When the Co interstitial (Co(i)) in greenockite (CdS) (with the pure elements as reservoirs) is calculated with rev-vdW-DF2 with HSE06 band edges (remark: a lower state may be missing; not checked against measurements), the defect formation energy at mid-gap is 1.85 eV and the lowest-formation-energy charge state at midgap is 1 e. When substitutional Na on the Ta site (Na(Ta)) in ferroelectric LiTaO3 in R3c (with the pure elements as reservoirs) is calculated with HSE06 (remark: a hybrid suits this metal reservoir poorly; not checked against measurements), the defect formation energy at mid-gap is 9.06 eV, the lowest-formation-energy charge state at midgap is -4 e, the defect formation energy of the -1 charge state for EF at the valence band edge is 14.50 eV, the defect formation energy of the -2 charge state for EF at the valence band edge is 16.27 eV and the defect formation energy of the -4 charge state for EF at the valence band edge is 20.04 eV. We ran rev-vdW-DF2 with HSE06 band edges on substitutional Cu on the C site (Cu(C)) in 3C-SiC (with the pure elements as reservoirs) (remark: not checked against measurements) and found that its defect formation energy at mid-gap is 5.32 eV and its lowest-formation-energy charge state at midgap is 2 e. We ran r2SCAN+rVV10 with HSE06 band edges on interstitial Na in trigonal Te in P3121 (with the pure elements as reservoirs) (remark: an unsure finite-size correction; a lower state may be missing; not checked against measurements) and found that its defect formation energy at mid-gap is -0.73 eV and its lowest-formation-energy charge state at midgap is 1 e. We ran rev-vdW-DF2 with HSE06 band edges on substitutional Ti on the B site (Ti(B)) in zinc-blende BP in F-43m (with the pure elements as reservoirs) (remark: not converged with the cell's size; not checked against measurements) and found that its defect formation energy at mid-gap is 3.75 eV and its lowest-formation-energy charge state at midgap is 1 e. We ran rev-vdW-DF2 with HSE06 band edges on a substitutional Ga impurity (Ga(Ge)) in α-Ge (with the pure elements as reservoirs) (remark: an unsure finite-size correction; not checked against measurements) and found that its defect formation energy at mid-gap is -0.13 eV and its lowest-formation-energy charge state at midgap is -1 e. When C on Dy's site in Dy2O3 in Ia-3 (on the 24d site with 6 O neighbours at a mean 2.28 Å, with the pure elements as reservoirs) is calculated with HSE06 (remark: the guest's 4f shell is frozen; not checked against measurements), the defect formation energy at mid-gap is 8.24 eV, the lowest-formation-energy charge state at midgap is 1 e, the defect formation energy of the +1 charge state for EF at the valence band edge is 5.50 eV, the defect formation energy of the -1 charge state for EF at the valence band edge is 12.99 eV and the defect formation energy of the -3 charge state for EF at the valence band edge is 23.22 eV. When the Cu interstitial (Cu(i)) in alpha-GeSe in Pnma (with the pure elements as reservoirs) is calculated with rev-vdW-DF2 with HSE06 band edges (remark: a lower state may be missing; not checked against measurements), the defect formation energy at mid-gap is 0.79 eV and the lowest-formation-energy charge state at midgap is 1 e.